Simulation summary

Crystal  Symmetry  Case  Theory  Remark  Result  experiment
In2STe2  R3m, no. 160  -  PET-MAD-S 1.6 (machine-learned potential)  doubtful: it includes the strain energy of another functional's geometry  formation energy from the elements -0.45 eV atom⁻¹  -
Br3Cl3Cs2Sn2  P4mm, no. 99  under biaxial strain of -0.8% in the (110) plane  PBEsol  -  out-of-plane strain ε⊥ for the (110) orientation 0.751 %  -
In5PAs4  I-4  -  PBE  -  theoretical bandgap energy 0.16 eV  -
NiPtRu2  P3m1, no. 156  -  r2SCAN  -  a-axis lattice constant 2.709 Å; length of lattice vector c 8.436 Å; density 14.12 g/cm³; mean distance to the closest neighbouring atom 2.564 Å; min. Pt–1NN distance 2.638 Å; longest Pt–X distance (X = first-shell neighbor) 2.773 Å  -
HLiO  P4/nmm, no. 129  +1.5% [100] uniaxial strain  PBE+D3(BJ)  -  strain-induced change in total energy 0.305 meV per atom; uniaxial stress σ (positive in tension) 1.021 GPa  -
magnetite (Fe3O4)  Fd-3m  +1.2% biaxial strain in the (001) plane  PBE  not the ground state; doubtful  near-Fermi-level density of states (DOS, window half-width ≈ 0.4 eV) 0.956 states/eV per atom; degree of spin polarisation around EF -33.17 %  -
FTl  F-43m, no. 216  -  r2SCAN  -  theoretical bandgap energy 3.25 eV  -
B2 CoSi  -  -  PBEsol  -  net spin moment 0.31 μB/atom  -
O2V  I4/m, no. 87  P = 15 GPa  PBE  -  a-axis lattice constant 9.598 Å; length of lattice vector c 2.793 Å; density 4.283 g/cm³; mean distance to the closest neighbouring atom 1.810 Å; min. O–1NN distance 1.783 Å; longest O–X distance (X = first-shell neighbor) 2.038 Å  O2V (P21/c) at ambient pressure: density = 4.65 g/cm³; O2V (O2V (A_H), I4/m) at ambient pressure: a = 8.476, c = 3.824 Å
BaSrHfTiO6  Pmm2  -  HSE06  -  theoretical direct band gap 4.110 eV  -
GeHfO8Zr2  P-4m2, no. 115  -  vdW-DF-C09  doubtful: it includes the strain energy of another functional's geometry  formation energy from the elements -3.14 eV atom⁻¹  -
FeMnNi3Pd3  P-4m2, no. 115  -  SevenNet-l3i5 (machine-learned potential)  -  formation energy from the elements -0.05 eV atom⁻¹  -
h-BN  P6_3/mmc, no. 194  -1.5% [0001] uniaxial strain  rev-vdW-DF2  -  a-axis lattice constant 2.510 Å; length of lattice vector c 6.449 Å; density 2.342 g/cm³; mean distance to the closest neighbouring atom 1.449 Å; min. N–1NN distance 1.449 Å; longest N–X distance (X = first-shell neighbor) 1.449 Å  unstrained BN (hexagonal (layered), P63/mmc): a = 2.504, c = 6.661 Å; unstrained BN (layered, graphite-like, P63/mmc): density = 2.25 g/cm³
WSSe  -  sheet  HSE06@PBE  doubtful  E_vac − E_CBM 3.63 eV  -
NSr2  R-3m, no. 166  -  r2SCAN  -  near-Fermi-level density of states (DOS, window half-width ≈ 0.2 eV) 0.289 states/eV per atom; ⟨vF⟩ 5.122 10⁵ m/s  -
Ga4PN3  P-43m  +1% biaxial strain in the (111) plane  PBEsol  -  theoretical bandgap energy 0.00 eV  -